When an O atom (bonded to 2 In and 2 Zn at 2.04 to 2.19 Å) in amorphous ternary oxide containing indium and zinc in a mole ratio of 1 to 2 (pristine, quenched model 4) is calculated with r2SCAN with semicore states (remark: such values missed their lab check; a learned potential made the glass), the C_Q(¹⁷O) is 3.19 MHz.
We ran HSE06 on r2SCAN geometries on an O atom (of a hydroxyl; neighbours Zn at 1.89 Å (which has 4 O), Zn at 1.98 Å (4 O); H at 0.970 Å; 0.97 Å from the defect) at interstitial H (charge -1; as a hydroxyl; nearest metals Zn at 2.4 Å, Zn at 2.4 Å, Zn at 2.6 Å, Zn at 2.7 Å and Zn at 3.2 Å) in amorphous ternary oxide containing gallium and zinc in a mole ratio of 1 to 1 (remark: such values missed their lab check; a learned potential made the glass; metals trap two of the electrons; includes a lasting rearrangement of the glass; the sign means little, as η is near 1) and found that its C_Q(¹⁷O) is -6.31 MHz and its EFG tensor asymmetry is 0.97.
When an O atom (bonded to 3 Ga at 1.82 to 1.95 Å) (the higher in coupling of 2 such) in amorphous ternary oxide containing gallium and zinc in a mole ratio of 5 to 1 (pristine, quenched model 3) is calculated with r2SCAN with semicore states (remark: such values missed their lab check; a learned potential made the glass), the C_Q(¹⁷O) is 6.09 MHz.
We ran HSE06 on r2SCAN geometries on an O atom (neighbours Ga at 1.93 Å (which has 5 O), In at 2.16 Å (5 O), In at 2.20 Å (6 O), In at 2.25 Å (5 O); 2.39 Å from the defect) at an O vacancy holding one H (charge +1; as H on metal; the missing O was bonded to 2 In and 2 Ga; nearest metals Ga at 2.0 Å, In at 2.0 Å, In at 2.2 Å, Ga at 2.5 Å and Ga at 3.7 Å) in amorphous In-Ga oxide (In:Ga = 2:1) (remark: such values missed their lab check; a learned potential made the glass) and found that its C_Q(¹⁷O) is 3.45 MHz and its EFG tensor asymmetry is 0.79.
When an O atom (bonded to 1 In, 1 Ga and 1 Zn; 2.68 Å from the defect) at interstitial H (charge +1; as a hydroxyl; nearest metals Ga at 2.2 Å, Zn at 2.4 Å, Zn at 2.4 Å, Zn at 2.5 Å and In at 2.7 Å) in a-InGaZnO4 (cooling rate 3 K/ps) is calculated with LAK on r2SCAN geometries (remark: such values missed their lab check; a learned potential made the glass), the C_Q(¹⁷O) is 4.30 MHz.
We ran r²SCAN on an O atom (bonded to 3 In and 1 Zn; 2.85 Å from the defect) at an O vacancy (charge 0; the missing O was bonded to 3 In; nearest metals In at 1.6 Å, In at 2.0 Å, In at 2.1 Å, Zn at 3.6 Å and Zn at 3.6 Å) in amorphous In-Zn oxide (In:Zn = 2:1) (remark: such values missed their lab check; a learned potential made the glass) and found that its C_Q(¹⁷O) is -2.96 MHz and its EFG tensor asymmetry is 0.32.
We ran LAK on r2SCAN geometries on an O atom (bonded to 1 In and 2 Ga at 1.88 to 2.07 Å) in amorphous ternary oxide containing indium and gallium in a mole ratio of 1 to 5 (pristine, quenched model 8) (remark: such values missed their lab check; a learned potential made the glass) and found that its C_Q(¹⁷O) is 3.82 MHz.
When an O atom (bonded to 2 In, 1 Ga and 1 Zn; 3.57 Å from the defect) at an O vacancy holding one H (charge +1; as H on metal; the missing O was bonded to 1 In, 2 Ga and 1 Zn; nearest metals Ga at 1.9 Å, In at 2.4 Å, Zn at 2.5 Å, Ga at 2.6 Å and Ga at 3.5 Å) in amorphous In-Ga-Zn oxide (In:Ga:Zn = 3:2:1) is calculated with r²SCAN (remark: such values missed their lab check; a learned potential made the glass; the sign means little, as η is near 1), the C_Q(¹⁷O) is -2.27 MHz and the EFG tensor asymmetry is 0.99.
We ran HSE06 on r2SCAN geometries on an O atom (bonded to 2 Ga and 1 Zn; 3.97 Å from the defect) at an O vacancy holding one H (charge -1; as H on metal; the missing O was bonded to 2 Ga and 1 Zn; nearest metals Ga at 1.7 Å, Zn at 2.0 Å, Ga at 2.5 Å, Zn at 3.0 Å and Ga at 3.1 Å) in amorphous ternary oxide containing gallium and zinc in a mole ratio of 2 to 1 (remark: such values missed their lab check; a learned potential made the glass; metals trap two of the electrons) and found that its C_Q(¹⁷O) is 6.39 MHz.
When an O atom (of a hydroxyl; neighbours Ga at 1.88 Å (which has 4 O), In at 2.10 Å (6 O); H at 0.974 Å; 0.97 Å from the defect) at interstitial H (charge -1; as a hydroxyl; nearest metals Ga at 2.5 Å, Ga at 2.6 Å, In at 2.8 Å, Ga at 2.8 Å and Ga at 3.6 Å) in amorphous phase of In-Ga-Zn-O with 1:4:1 cation stoichiometry is calculated with HSE06 on r2SCAN geometries (remark: such values missed their lab check; a learned potential made the glass; metals trap two of the electrons, and in HSE06 such forms are almost never as stable as charge +1; the sign means little, as η is near 1), the C_Q(¹⁷O) is 6.79 MHz and the EFG tensor asymmetry is 0.93.
We ran r²SCAN on an O atom (bonded to 3 Ga; to 2 Ga without the defect; 2.69 Å from the defect) at an O vacancy holding two H (charge 0; as two H on metals; the missing O was bonded to 3 Ga; nearest metals Ga at 1.7 Å, Ga at 2.1 Å, Ga at 2.9 Å, Ga at 3.2 Å and Ga at 3.5 Å) in amorphous-phase Ga2O3 (remark: such values missed their lab check; a learned potential made the glass) and found that its C_Q(¹⁷O) is 4.52 MHz and its EFG tensor asymmetry is 0.58.
We ran r²SCAN on an O atom (bonded to 4 In; 2.90 Å from the defect) at an O vacancy holding two H (charge +2; as one H on metal and a hydroxyl; the missing O was bonded to 4 In; nearest metals In at 2.2 Å, In at 2.2 Å, In at 2.2 Å, In at 2.7 Å and In at 3.8 Å) in amorphous ternary oxide containing indium and gallium in a mole ratio of 3 to 1 (remark: such values missed their lab check; a learned potential made the glass) and found that its C_Q(¹⁷O) is -1.97 MHz and its EFG tensor asymmetry is 0.17.
We ran LAK on r2SCAN geometries on an O atom (bonded to 3 In and 1 Zn; 3.16 Å from the defect) at interstitial H (charge +1; as a hydroxyl; nearest metals Zn at 2.4 Å, Zn at 2.4 Å, In at 2.5 Å, In at 2.6 Å and In at 2.7 Å) in amorphous phase of In-Ga-Zn-O with 2:1:3 cation stoichiometry (remark: such values missed their lab check; a learned potential made the glass) and found that its C_Q(¹⁷O) is 2.38 MHz.
When an O atom (bonded to 2 In and 1 Ga; 2.87 Å from the defect) at an O vacancy with one H 4.3 Å away (charge -1; as H on metal; the missing O was bonded to 1 In and 2 Ga; the metals nearest to the vacant site are Ga at 1.6 Å, Ga at 1.7 Å, In at 1.8 Å, Ga at 2.7 Å and Ga at 4.2 Å) in amorphous ternary oxide containing indium and gallium in a mole ratio of 1 to 1 is calculated with HSE06 on r2SCAN geometries (remark: such values missed their lab check; a learned potential made the glass; metals trap two of the electrons, and in HSE06 such forms are almost never as stable as charge +1), the C_Q(¹⁷O) is 4.45 MHz.
When an O atom (bonded to 3 Ga; 2.73 Å from the defect) at an O vacancy (charge 0; the missing O was bonded to 2 Ga and 1 Zn; nearest metals Ga at 1.6 Å, Ga at 1.7 Å, Zn at 2.7 Å, Ga at 3.4 Å and Zn at 3.5 Å) in amorphous phase of In-Ga-Zn-O with 2:3:1 cation stoichiometry is calculated with HSE06 on r2SCAN geometries (remark: such values missed their lab check; a learned potential made the glass), the C_Q(¹⁷O) is 5.68 MHz.
We ran HSE06 on r2SCAN geometries on an O atom (bonded to 2 Ga and 2 Zn; 3.90 Å from the defect) at an O vacancy holding two H (charge +2; as one H on metal and a hydroxyl; the missing O was bonded to 2 Ga and 1 Zn; nearest metals Ga at 1.9 Å, Ga at 1.9 Å, Ga at 2.9 Å, Zn at 3.0 Å and Zn at 3.3 Å) in amorphous ternary oxide containing gallium and zinc in a mole ratio of 1 to 2 (remark: such values missed their lab check; a learned potential made the glass) and found that its C_Q(¹⁷O) is 3.83 MHz.
When an O atom (bonded to 2 In and 2 Zn; 3.30 Å from the defect) at an O vacancy (charge 0; the missing O was bonded to 2 In and 2 Zn; nearest metals In at 1.6 Å, In at 1.9 Å, Zn at 2.3 Å, Zn at 2.7 Å and Zn at 2.9 Å) in amorphous phase of In-Ga-Zn-O with 5:1:6 cation stoichiometry is calculated with LAK on r2SCAN geometries (remark: such values missed their lab check; a learned potential made the glass), the C_Q(¹⁷O) is 2.64 MHz.